With mBJ, we obtain for In2GaAl3Sb5As (space group Cm) an electron effective mass m* of 0.08 m_e.

With LDA, we obtain for ordered GaP0.6As0.4 (space group R3m) an electron effective mass m* of 0.05 m_e.

Calculations on YScAl2O6 (space group R3) with rSCAN yield an electron effective mass m* of 0.84 m_e.

Calculations on ordered Sn0.5Si0.5O2 (space group P21) with LAK yield an electron effective mass m* of 0.50 m_e.

Calculations on Li2CuAgGa4S8 (space group Amm2) with PBE+D3(BJ) yield an electron effective mass m* of 0.22 m_e.

With LDA, we obtain for ordered YSc0.5In0.5N2 (space group I-4m2) an electron effective mass m* of 0.30 m_e.

With PW91, we obtain for SiTeS (space group I212121) an electron effective mass m* of 0.52 m_e.

Calculations on ordered Ba0.5Sr0.5FI (space group P21/m) with PBEsol yield an electron effective mass m* of 0.35 m_e.

With r2SCAN+D3(BJ), we obtain for ordered BiSI0.75Cl0.25 (space group Pm) an electron effective mass m* of 0.43 m_e.

Calculations on CaMgWMoO8 (space group I-4) with PBE yield an electron effective mass m* of 1.96 m_e.

With revPBE, we obtain for titanium orthosilicate (space group I41md) an electron effective mass m* of 1.99 m_e.

Calculations on ordered Sc0.6In0.4N (space group C2/m) with PBE yield an electron effective mass m* of 0.49 m_e.

Calculations on strontium metaplumbate (space group Cmcm) with LDA yield an electron effective mass m* of 0.20 m_e.

Calculations on indium(II) sulfide (space group C2/m) with PBE+D3(BJ) yield an electron effective mass m* of 0.27 m_e. Experimentally, InS (orthorhombic, Pnnm) has an electron mass of 0.4 m_e.

With revTPSS, we obtain for a 2D sheet of ordered ZrS0.5Se1.5 (space group Cm) (thickness 1 layer) an electron effective mass m* of 0.41 m_e.

Calculations on Y2TaNbO8 (space group P2) with PBE yield an electron effective mass m* of 3.42 m_e.

Calculations on Sc2In2AlGaN6 (space group Cm) with mBJ yield an electron effective mass m* of 0.27 m_e.

With LDA, we obtain for Pb4HfZr3S12 (space group Pm) an electron effective mass m* of 0.69 m_e.

Calculations on SnPtS4 (space group C2/m) with LDA yield an electron effective mass m* of 0.42 m_e.

With PBEsol, we obtain for LaLu3Zr4O14 (space group R-3m) an electron effective mass m* of 0.58 m_e.

With PBEsol+D3(BJ), we obtain for Al4As3P (space group P-43m) an electron effective mass m* of 0.29 m_e.

Calculations on Sc2GaAl3N6 (space group C2/m) with r²SCAN (remark: doubtful) yield an electron effective mass m* of 0.50 m_e.

Calculations on BiSbAs2O10 (space group P-1) with BLYP yield an electron effective mass m* of 0.64 m_e.

Calculations on Rb4ClF3 (space group Pm-3m) with PBEsol yield an electron effective mass m* of 0.47 m_e.